We ran r2SCAN meta-GGA on Mg$_6$CuAg$_5$ (Cmmm) and found that its formation energy from the elements is -0.18 eV per atom.

When CaLaSn (P4/nmm) is calculated with r2SCAN meta-GGA, the formation energy from the elements is -0.74 eV per atom.

We ran r²SCAN+rVV10 on Rh$_2$Te$_2$BrCl (Cm) and found that its formation energy from the elements is -0.62 eV per atom.

When Cs$_2$PdSe$_2$ (Immm) is calculated with r²SCAN+rVV10, the formation energy from the elements is -1.08 eV per atom.

We ran r2SCAN meta-GGA on SrPd$_5$H$_8$ (P1) and found that its formation energy from the elements is -0.21 eV per atom.

We ran r²SCAN+rVV10 on Sb$_{16}$Te$_3$ (R-3m) and found that its formation energy from the elements is -0.03 eV per atom.

We ran r2SCAN meta-GGA on ZnCrPa$_2$O$_8$ (C2/m) and found that its formation energy from the elements is -2.92 eV per atom.

When Y$_5$ScS$_6$ (C2/m) is calculated with r2SCAN meta-GGA, the formation energy from the elements is -2.23 eV per atom.

We ran r²SCAN+rVV10 on HfTe$_3$ (hafnium tritelluride) (Cmcm) and found that its formation energy from the elements is -0.72 eV per atom.

We ran r2SCAN meta-GGA on Sr$_4$PdPt$_3$ (Pmm2) and found that its formation energy from the elements is -0.81 eV per atom.

When Y$_2$Co$_2$Si$_2$C (C2/m) is calculated with r2SCAN meta-GGA, the formation energy from the elements is -0.68 eV per atom.

We ran r2SCAN meta-GGA on VFeRu$_2$ (Fm-3m) and found that its formation energy from the elements is -0.22 eV per atom.

We ran r²SCAN+rVV10 on C28H26N4NiO10 (P-1) and found that its formation energy from the elements is -0.34 eV per atom.

We ran r2SCAN meta-GGA on CuMgIn$_4$S$_8$ (R3m) and found that its formation energy from the elements is -0.80 eV per atom.

When C$_8$H$_{11}$Br$_3$Ti (P-1) is calculated with r²SCAN+rVV10, the formation energy from the elements is -0.35 eV per atom.

When C$_4$O$_2$SCl$_4$ (C2/c) is calculated with r²SCAN+rVV10, the formation energy from the elements is -0.23 eV per atom.

We ran r2SCAN meta-GGA on Li$_4$Be$_3$(PO$_4$)$_3$I (P-43n) and found that its formation energy from the elements is -2.62 eV per atom.

When LiCa$_2$TcN$_4$ (Pmn2$_1$) is calculated with r2SCAN meta-GGA, the formation energy from the elements is -0.86 eV per atom.

We ran r2SCAN meta-GGA on CuMnPtS$_4$ (Imma) and found that its formation energy from the elements is -0.62 eV per atom.

We ran r2SCAN meta-GGA on Hf$_3$Fe$_2$Ru (P4/mmm) and found that its formation energy from the elements is -0.37 eV per atom.

When ScRhAu$_2$ (I4/mmm) is calculated with r2SCAN meta-GGA, the formation energy from the elements is -0.68 eV per atom.

When ScNb$_2$Ga$_2$ (P4/mbm) is calculated with r2SCAN meta-GGA, the formation energy from the elements is -0.40 eV per atom.

We ran r2SCAN meta-GGA on BaNiZn4 (Immm) and found that its formation energy from the elements is -0.13 eV per atom.

When Zr$_2$GaBi$_3$ (P-4m2) is calculated with r2SCAN meta-GGA, the formation energy from the elements is -0.38 eV per atom.